Calculated properties

Formula, Space group, Case, Theory, Remark, Result, observed
SrLa2HfO6, "R3, rhombohedral", -, HSE06+BSE, doubtful, binding energy of the lowest direct exciton 0.828 eV; energy of the lowest bright exciton 5.314 eV; refractive index at 589 nm with excitons 2.102, -
HP-bismuth sesquioxide, -, biaxially strained by -1.6% in the (10-10) plane, DFT-r2SCAN, -, lowest optical phonon at the zone centre (negative if imaginary) 29.98 cm⁻¹; mean electronic relative permittivity 6.572; long-wavelength refractive index (mean over directions) 2.564, unstrained Bi2O3 (P21/c): refractive index = 2.45 (at 589 nm)
Pb2Mg2STe2Se, Amm2, -, Hartree-Fock+SOC, doubtful: it relaxed to a cell whose proportions differ from the given one's by over 8%, calculated smallest direct gap 6.018 eV, -
TiCrNiAl, "F-43m, cubic", uniaxial strain ε = -2.4% along [001], DFT (LDA), -, density of states within about 0.2 eV of the Fermi level 1.744 states/eV per atom; mean Fermi velocity 1.557 10⁵ m/s; spin polarisation near the Fermi level -53.66 %; largest spin moment on one atom 2.366 μB, -
Sc3SiO, P4/mbm, -, DFT (LDA), -, volume 15.2 Å³/atom, -
ordered Mo0.25W0.75, "Immm, orthorhombic", biaxially strained by -1% in the (010) plane, EAM (force field), -, lowest optical phonon at the zone centre (negative if imaginary) 141.7 cm⁻¹, -
CuAu-I-type MnNi, -, -, DFT (LDA), -, lowest optical phonon at the zone centre (negative if imaginary) 264.1 cm⁻¹, -
V2TiSiC4, "P3m1, trigonal", uniaxial strain ε = +0.75% along [0001], DFT (LDA), -, volume 11.1 Å³/atom, -
PbClI, "Pnma, orthorhombic", -, rVV10, without LO-TO splitting, top optical phonon 175 cm-1, -
Ag6As2O6SeS, "R3, rhombohedral", -, DFT-PBEsol, -, calculated band gap 0.49 eV, -
Ti2V, "P-3m1, trigonal", -, DFT-r2SCAN, -, "density of states within about 0.2 eV of the Fermi level 1.811 states/eV per atom; mean Fermi velocity 2.231 10⁵ m/s; Drude plasma energy (mean over directions) 4.633 eV; Drude plasma energy (in the basal plane) 4.172 eV; Drude plasma energy (along c) 5.438 eV; resistivity times mean free path, ρλ (mean over directions) 6.459 10⁻¹⁶ Ω m²", -
ScYS3, "R3c, rhombohedral", -, DFT-PBEsol, -, elastic constant C13 58.14 GPa; elastic constant C33 101.6 GPa; elastic constant C44 36.19 GPa; Poisson's ratio (Hill average) 0.339; longitudinal speed of sound in a polycrystal 5.860 km/s; transverse speed of sound in a polycrystal 2.890 km/s, -
SrIr2Ge2, "I4/mmm, tetragonal", -, PBEsol+SOC, -, density of states within about 0.2 eV of the Fermi level 0.270 states/eV per atom, -
Lu4Au3Li, "P4/mmm, tetragonal", -, HSE12s, -, density of states within about 0.2 eV of the Fermi level 0.478 states/eV per atom, -
V4WC4, "I4/m, tetragonal", -, DFT-PBEsol, -, elastic constant C33 622.1 GPa; elastic constant C44 147.7 GPa; Poisson's ratio (Hill average) 0.229; longitudinal speed of sound in a polycrystal 8.109 km/s; transverse speed of sound in a polycrystal 4.809 km/s; elastic Debye temperature 741.1 K, -
Ba10CaLa, "I4/mmm, tetragonal", -, DFT-r2SCAN, -, lowest optical phonon at the zone centre (negative if imaginary) 30.10 cm⁻¹, -
FePtNi, "I4mm, tetragonal", -, DFT-PBEsol, without LO-TO splitting, top optical phonon 285 cm-1, -
ordered HfSi0.75Ge0.25, "Pm, monoclinic", -, PET-MAD-S 1.6 (machine-learned potential), -, bulk modulus 138 GPa, -
MoPt2Zn, "P4/mmm, tetragonal", -, rMS-RPBEl, -, energy of formation -0.47 eV/atom, -
ordered In0.5Al0.5Cl3, "C2, monoclinic", "(001) biaxial strain, ε_∥ = +1%, ε_⊥ = 0", HSE06+D3, without LO-TO splitting, top optical phonon 374 cm-1, -
Ba3SrTa2Se9, "P-3m1, trigonal", -, DFT-HSE06, -, calculated band gap 0.84 eV, -
WMoSn, I4/mmm, +1% biaxial strain in the (001) plane, CHGNet 0.3.0 (machine-learned potential), without LO-TO splitting, top optical phonon 176 cm-1, -
CdHg2ZnTe4, "P-4m2, tetragonal", biaxially strained by +2% in the (110) plane, DFT-PBEsol, -, calculated band gap 0.00 eV, -
TiSe, P-6m2, -, PET-OMAD-S (machine-learned potential), -, bulk modulus 120 GPa, -
Ca4AsSbO, "I4mm, tetragonal", biaxially strained by +0.8% in the (100) plane, r²SCAN+D3(BJ), -, "energy relative to the unstrained cell 1.159 meV/atom; mean in-plane stress, positive in tension 0.957 GPa", -
iron monosilicide (FeSi), "Pm-3m, cubic", at a pressure of 12 GPa, DFT-PBEsol, -, volume 9.8 Å³/atom, -
In3SbTe2, Immm, -, DFT-PBEsol, -, volume 28.5 Å³/atom, -
CdMgSSe, R3m, -1.5% biaxial strain in the (0001) plane, DFT-PBEsol, without LO-TO splitting, top optical phonon 363 cm-1, -
GeSc2STe3, "R3m, rhombohedral", "(0001) biaxial strain, ε_∥ = +1%, ε_⊥ = 0", DFT-HSE06, -, calculated band gap 0.00 eV, -
hafnon (hafnium(IV) silicate), -, uniaxial strain ε = +1% along [001], DFT-HSE06, -, calculated band gap 7.22 eV, unstrained HfSiO4 (amorphous): band gap = 6.0 eV
Ru2Rh3Al5, "P4/mmm, tetragonal", -, DFT-PBEsol, -, phonon-limited resistivity at 300 K 5.8 μΩ cm, -
Ca4NPTe, "Cmcm, orthorhombic", fixed Ca4NAsTe cell, DD-r²SCANH, -, calculated smallest direct gap 2.204 eV, -